unsupported (110) nanosheet comprising 2 cationic layers of t-Hf0.5Zr0.5O2 (P42/nmc), indexed on a 3.6 × 3.6 × 5.2 Å cell, Hf and Zr in alternate planes, in-plane lattice relaxed, with areas as cut, bare / r2SCAN+rVV10 (remark: not checked against measurements; the film left that phase as it relaxed, and what it became depends on the search) / spacing between cation layers 1 and 2 (counted from the surface, mean of both faces) 2.402 Å